DFT results

## Al(CH3)2Cl on Al/Co-terminated CoAl(110) with 6.6 preadsorbed CO per nm², periodic surface cell of 0.91 square nanometres
optB88-vdW//rev-vdW-DF2 results
remark: the same calculation in rev-vdW-DF2 missed its lab check on clean surfaces
adsorption energy (negative if bound): -1.16 eV

## hydroxyl-covered wurtzite-type ZnO(0001) bearing 5.6 bridge-bonded OH groups per square nanometer, intact adsorbed NH3, adsorbate coverage of 0.92 per nm²
r2SCAN on r2SCAN+rVV10 geometries results
remark: the slab has an unscreened polarization field; a bond of the surface opens
shift of the vacuum level by the adsorbate (relative to the adsorbate-free surface): 1.01 eV

## indium zinc oxide (amorphous, 1 In per 3 Zn), O atom (of those within 4 Å) whose 1s level changes most at an O vacancy holding one H (charge -1; with two electrons trapped on metals)
LAK ΔSCF on r2SCAN geometries results
remark: not checked against measurements; a learned potential made the glass; without the cell's charged background, about 0.2 eV higher per unit of positive charge; most sites may ionize in a larger cell; some sites aren't minima in HSE06; some sites include a lasting rearrangement of the glass; most sites are probably less stable than at charge +1
core-level O 1s binding-energy shift (relative to its element's mean in the defect-free film, mean over the 3 sites where it's bonded to 3 Zn): -0.76 eV
core-level O 1s binding-energy shift (relative to its element's mean in the defect-free film, mean over the 5 sites where it's bonded to 4 Zn): -0.26 eV

## SiHCl3* → SiHCl2* + Cl* reaction on dmap-precovered (1.9 dmap/nm²) NiSi(111) with Ni/Si termination, 1.54 nm² cell, dmap: 1-dimethylamino-2-propoxide
rev-vdW-DF2 results
remark: this method missed its lab check on clean surfaces' barriers; the layer has a lower arrangement that the search missed; the saddle is mainly another motion than the bond's breaking
activation barrier from the adsorbed reactant: 0.44 eV
reverse activation barrier from the separately adsorbed products: 1.99 eV

## uncovered (110) face of molybdenum, band of the bend of CH bonded to two C and three Mo (mixed with the C-C stretch of C bonded to three C and Mo; the 4th highest in wavenumber of 4 such; one mode per cell) at the reacting site after the step Pt(MeCp)Me3 → Pt(MeCp)Me2* + Me*, slab model with a cell area of 1.1 nm²
r2SCAN+rVV10 results
remark: such values missed their lab check in r2SCAN+rVV10; other bonds also changed, which the equation doesn't show; the product may have lower forms
harmonic wavenumber: 920 cm-1

## outward hopping of B atoms at the stepped (10-15) facet of Ru, θ_B = 1.0 nm⁻², IS: lowest subsurface minimum at depth ≤ 2.15 Å, FS: lowest on-surface minimum
r2SCAN+rVV10 on rescaled rev-vdW-DF2 geometries results
remark: not checked against measurements; the highest saddle may be that of a move along the surface; the saddle leads to a state with a displaced host atom
overall barrier (without zero-point energy): 0.76 eV

## AbbA BccB-stacked parallel GaS bilayer, in-plane lattice strained +4% along both axes, site letters run upward, cations lowercase and anions uppercase
rev-vdW-DF2 with spin-orbit coupling results
remark: not checked against measurements
valence band maximum relative to the vacuum above (at 0.18 of the way from Γ to K): -5.982 eV
share of the valence band maximum on layer 1 from the bottom: 50 %
share of the valence band maximum on layer 2 from the bottom: 50 %
conduction band minimum relative to the vacuum above (at Γ): -4.811 eV
share of the conduction band minimum on layer 1 from the bottom: 48 %
share of the conduction band minimum on layer 2 from the bottom: 52 %

## Si3N4(0001) (β phase, NH2: 6.0 nm⁻², NH: 6.0 nm⁻²), N atom (in a molecule with no bond to the surface; bonded to 2 H and C; accepting an H bond from N, donating 2 H bonds to N) of intact adsorbed (3-aminopropyl)triethoxysilane, adsorbate coverage of 0.67 per nm²
HSE06 ΔSCF on r2SCAN+rVV10 geometries results
remark: not checked against measurements
core-level N 1s binding-energy shift (relative to N bonded to 2 H and C in gaseous APTES): -1.99 eV

## Mo at the Σ9 (221)[1-10] symmetric tilt grain boundary in fcc Ir, substituting for Ir, 1.13 solute atoms per nm²
DFT-r2SCAN results
shortest Mo-Ir distance: 2.64 Å
Bader charge of the Mo solute: 1.25 e
expansion normal to the boundary, relative to the clean one: 0.00 Å

## pentatitanium trisilicide (P63/mcm), He bound to the Ti vacancy, lowest among symmetry-inequivalent Ti sites, He coordinated by 8 Ti + 6 Si, incl. vacancy formation, μ(He) from gaseous He, μ(Ti) from elemental Ti
r2SCAN+rVV10 on rescaled r2SCAN geometries results
remark: not checked against measurements
solution energy (without zero-point energy): 4.33 eV
solution energy (with zero-point energy from r2SCAN): 4.42 eV

## SiH3CH3 coadsorbed with a pre-existing acetylacetonate adlayer (2.6 acac per nm²) on a Co/Si-terminated CoSi(100) slab, 1.56 nm² cell, acac: acetylacetonate
rev-vdW-DF2 results
net Bader charge on the adsorbate: 0.00 e
work function change on adsorption: 0.13 eV
highest harmonic wavenumber of the adsorbate: 3030 cm-1

## gas-phase reaction SiBr2(NH2)2 + NH3 → SiBr(NH2)3 + HBr
ωB97M-V//ωB97X-D3(BJ) results
remark: this method missed its lab check on activation energies; the saddle lies below the separated products; a lower saddle may exist
activation enthalpy at 298 K (from separated reactants, singlet path): -3.3 kJ/mol

## 4H-silicon carbide (P63mc), Ga substituting for Si adjacent to N substituting for C, 4H polytype, charge 0, on the Si site with 4 C at 1.89 to 1.90 Å and the C site with 4 Si at 1.88 to 1.90 Å, atom: Ga with 3 C at 1.97 Å and 1 N at 2.09 Å, part of the defect
PBEsol ΔSCF on r2SCAN geometries results
remark: such values missed their lab check, which had only other elements
core-level Ga 2p binding-energy shift (relative to Ga on Si's site at charge -1): 0.90 eV

## monoclinic gallium oxide, C substituting for O adjacent to Fe substituting for Ga, charge +3, spin 2, on the Ga site with 6 O at a mean 2.00 Å and the O site with 3 Ga at a mean 1.87 Å, about Cs symmetry, nucleus: O with 3 Ga at 1.93 to 2.03 Å and 1 Fe at 1.97 Å, 1.97 Å from the atom with the most spin, mean of 2 alike
DD-PBE0 on HSE06 geometries results
remark: the sign means little, as η is near 1
quadrupole coupling eQVzz/h of ¹⁷O: -1.68 MHz

## perovskite-phase BaZrO3 with In occupying 1 of the Zr sites and F occupying 1 of the O sites in 8 formula units, 0 K clamped monodomain response, lowest-energy atomic arrangement found, zero-stress geometry in Pm, axes a_pc ≤ b_pc ≤ c_pc
DFT (LDA) results
remark: the same calculation in r2SCAN+rVV10 missed its lab check; the cell is polar, so this may be a frozen ferroelectric's response
mean static permittivity: 40.6
static permittivity along a: 39.1
static permittivity along b: 45.9
static permittivity along c: 37.0

## gas-phase protolysis Ti(CH3)2Cp2 + HI → Ti(CH3)Cp2I + CH4
ωB97M-V//ωB97X-D3(BJ) results
Eckart tunneling factor at the highest transition state (100 °C): 1.5
Eckart tunneling factor at the highest transition state (200 °C): 1.3
Eckart tunneling factor at the highest transition state (300 °C): 1.2
Eckart tunneling factor at the highest transition state (400 °C): 1.1

## SiO2(101) (α-cristobalite, 4.9 single silanols/nm²), reaction O-Si(SiCl3)Cl(OH)* + H2O → O-Si(SiCl3)(OH)2* + HCl (co-reactant's ligand exchange; following O-H* + Si2Cl6 → O-Si(SiCl3)Cl2* + HCl and then O-Si(SiCl3)Cl2* + H2O → O-Si(SiCl3)Cl(OH)* + HCl; the grafted Si is bonded to one O of the surface; SiCl3 = trichlorosilyl), computational cell spanning 1.63 nm^2
transition-state theory on rev-vdW-DF2//r2SCAN+rVV10 results
remark: r2SCAN+rVV10 missed its lab check on barriers; a higher saddle may lie on the way; a lower path may exist
log10 of the rate constant of crossing the barrier in s⁻¹ (from the adsorbed state, 300 °C): 2.1
log10 of the rate constant of crossing the barrier in s⁻¹ (from the adsorbed state, 400 °C): 3.4

## fluorinated monoclinic HfO2(-111) surface (18.3 F/nm²), C atom (bonded to 2 O and C) of intact adsorbed CF3COOH, adsorbate coverage of 0.76 per nm²
r2SCAN+rVV10 results
remark: the surface is metastable, as it has a lower form; a bond of the surface opens
shortest bond length C-O: 1.23 Å
longest bond length C-O: 1.28 Å
bond length C-C: 1.55 Å
height above the adsorbate-free surface's top heavy atom: 1.1 Å

## C (Fd-3m), S migration by the vacancy mechanism, path: the lowest for long-range travel, on C's site, paired with a vacancy of C, charge 0
DFT-HSE06 results
remark: the same calculation in r2SCAN missed its lab check
lowest principal value of the saddle's elastic dipole less the ground state's orientation average (positive if it expands the crystal): -24.9 eV
middle principal value of the saddle's elastic dipole less the ground state's orientation average (positive if it expands the crystal): 26.2 eV
highest principal value of the saddle's elastic dipole less the ground state's orientation average (positive if it expands the crystal): 40.6 eV

## ruthenium dioxide (P42/mnm), rutile-type lattice, shear plane (110), shear direction [001], with relaxation of all other stresses
DFT-r2SCAN results
shear modulus (at small strain): 123 GPa

## product adduct Ta(N(CH3)2)4(CH3O)···HN(CH3)2 of the gas-phase protolysis of Ta(N(CH3)2)5 by CH3OH, spin-zero state
r2SCAN-D4//ωB97X-D3(BJ) results
remark: not checked against measurements
enthalpy at 298 K relative to the separated reactants: -113.7 kJ/mol

## polar Pca2₁ phase of ZrO2 with 6.25 cat.% Ce, epitaxially strained to the (111) plane of the polar phase at +1% biaxial strain, in its own lowest-energy orientation, single Zr30Ce2O64 SQS
DFT (LDA) results
remark: not checked against measurements
shortest edge of the pseudocubic cell: 5.067 Å
middle edge of the pseudocubic cell: 5.078 Å
longest edge of the pseudocubic cell: 5.248 Å

## the transition state of the gas-phase protolysis SiH(CH3)3 + HBr → SiHBr(CH3)2 + CH4, singlet path
ωB97X-D3(BJ) results
Si-C distance (breaking bond): 2.15 Å
Si-C Mayer bond order (breaking bond): 0.58
H-Br distance (breaking bond): 1.96 Å
H-Br Mayer bond order (breaking bond): 0.36
Si-Br distance (forming bond): 2.99 Å
Si-Br Mayer bond order (forming bond): 0.24

## amorphous In-Zn oxide (In:Zn = 1:2), Zn atom (bonded to 4 O; 3.07 Å from the defect) at an O vacancy with one H 2.5 Å away (charge -1; as H on metal; the missing O was bonded to 1 In and 3 Zn; the metals nearest to the vacant site are In at 1.6 Å, Zn at 1.8 Å, Zn at 1.8 Å, Zn at 2.1 Å and In at 3.4 Å)
DFT-r2SCAN results
remark: such values missed their lab check; a learned potential made the glass; it may ionize in a larger cell; metals trap two of the electrons, and in HSE06 such forms are almost never as stable as charge +1
quadrupole coupling C_Q of ⁶⁷Zn: 15.0 MHz
field-gradient asymmetry η: 0.42

## cleavage of AlI3* into AlI2* + I* on an Al3Ta(110) slab terminated by Al and pre-covered by 8.6 CH3O per nm², periodic surface cell of 1.4 square nanometres
harmonic transition-state theory on RPBE//rev-vdW-DF2 results
remark: the layer has a lower arrangement that the search missed; the surface itself rearranges; only an estimate, as no saddle converged; may be too fast, as any rise to the separated fragments isn't counted
log10 of the reaction probability per collision from the gas (300 °C, if the layer doesn't block it): -20.7

## O vacancy near the amorphous SiO2/β-Ga2O3(010) interface, site 3.7 Å inside β-Ga2O3, measured from interface 1, coordinated by 3 Ga
TASK results
remark: one site in one model; the same calculation in HSE06 missed its lab check
effective correlation energy U (charge +1): -0.37 eV

## first intermediate in the aqueous oxidation of the Ga-P bond of Ga(OH)2(H2O)-PH2 (a cluster model of GaP) by H2O2 with H3O⁺, 3 further explicit waters, etchant at 1 mol/L, its parts already together, multistep oxidation; at this point: with the bond whole and no new group other than water on the metal
B3LYP-D4/C-PCM results
Ga-P distance (bond to the leaving group): 2.429 Å

## indium zinc oxide (amorphous, 5 In per 1 Zn), O atom (bonded to 4 In at 2.07 to 2.37 Å), quenched, defect-free, sample ID 4
r2SCAN with semicore states results
remark: such values missed their lab check; a learned potential made the glass
quadrupole coupling C_Q of ¹⁷O: 2.18 MHz

## a single Pd adatom at a close-packed step of Ag(100)
transition-state theory on RPBE with r2SCAN+rVV10's prefactor results
remark: the same calculation in r2SCAN+rVV10 missed its lab check on barriers
rate per path of hopping along the step's foot (25 °C): 1.5e+06 s⁻¹
rate per path of hopping along the step's foot (100 °C): 2.7e+07 s⁻¹
rate per path of hopping along the step's foot (250 °C): 7.7e+08 s⁻¹
rate per path of hopping along the step's foot (400 °C): 4.9e+09 s⁻¹

## 1L-NbOCl2 in the NbOI2-type phase, uniaxially strained by +4% along the halide-bridged axis, chain direction fixed, relaxation started from a polar structure
DFT (LDA) results
remark: the same calculation in r2SCAN+rVV10 missed its lab check
polar displacement of the metals along the metal-oxygen chain axis: 0.051 Å

## monoclinic zirconia (P21/c), Cr substituting for Zr, charge +1, spin 1/2, about C1 symmetry, nucleus: O with 1 Cr at 1.84 Å and 2 Zr at 2.11 to 2.13 Å, 1.84 Å from the atom with the most spin
DFT-HSE06 results
net p spin on the atom (in its PAW sphere): -0.022 electrons

## second intermediate in the aqueous cleavage of the Si-O bond of Si-OH at a bridgehead of the cage Si(OSiH2O)3SiH (a cluster model of SiO2) by water, 3 further explicit waters, in pure water, associative path; at this point: adduct
B3LYP-D4/C-PCM results
Si-O distance (bond to the leaving group): 1.707 Å